Calculated properties

r2SCAN+rVV10 run on hydroxylated α-cristobalite SiO2(101) (single silanols, 4.9 OH/nm²), band of the symmetric Si-C stretch of CH3 bonded to Si (mixed with the symmetric Si-O stretch of O bonded to two Si; one mode per cell) at the reacting site before the step O-SiMe3* + AlMe2(OiPr) → O-AlMe(OiPr)* + SiMe4 (earlier: SiMe3(NMe2) binds at O-H and loses NMe2 as HNMe2), simulation cell of 1.6 nm² (remark: not checked against measurements; less sure, as it couples to atoms that were held) finished: surface-normal component of the infrared intensity per cell = 5.9 km/mol
r2SCAN+rVV10 run on dimerized Si(100) slab (2×1 reconstruction, one terminal H per dimer atom), band of the bend of SiH bonded to three Si (2 modes per cell) at the reacting site before the step Si-H* + B2H6 → Si-B2H5* + H2, simulation cell of 1.2 nm² (remark: not checked against measurements) finished: surface-normal component of the infrared intensity per cell = 0.2 km/mol
r2SCAN+rVV10 run on β-Si3N4(0001) with 6.0 NH2 and 6.0 NH per nm², band of the N-C stretch of CH2 bonded to C and N (mixed with the N-C stretch of CH3 bonded to N; the higher in wavenumber of 2 such; one mode per cell) at the reacting site before the step N-Hf(NH2)(NEtMe)2* + NH3 → N-Hf(NH2)2(NEtMe)* + HNEtMe (earlier: Hf(NEtMe)4 binds at N-H and loses NEtMe as HNEtMe, then NH3 replaces the grafted group's NEtMe with NH2, releasing HNEtMe), 1.5 nm² cell (remark: not checked against measurements) finished: surface-normal component of the infrared intensity per cell = 11 km/mol